Calculated properties

Formula	Symmetry	Functional	Net magnetic moment [μB/atom]
Li2CaPd2O4	C2/m	r2SCAN meta-GGA	0.00
trigonal Sr2GaHf2N5	P3m1	r2SCAN meta-GGA	0.00
tetragonal ZrCd2Pb	P4/mmm	DFT (PBE)	0.00
LiSrTl	P63/mmc	DFT (PBEsol)	0.00
monoclinic NaSr2IO6	P2_1/c	r2SCAN meta-GGA	0.00
rhombohedral LiZr2PTe2	R-3m	r2SCAN meta-GGA	0.00
monoclinic SbNF8	Cm	r2SCAN+D4	0.00
melilite-type Ca2CoSi2O7	-	r2SCAN meta-GGA	0.00
orthorhombic MgCd5Zn2	Amm2	r2SCAN meta-GGA	0.00
rhombohedral TiVNiBe3	R3m	DFT (PBE)	0.41
LiCdInSe3	Cm	r2SCAN+rVV10	0.00
tetragonal CaOsAsF	P4/nmm	r2SCAN meta-GGA	0.00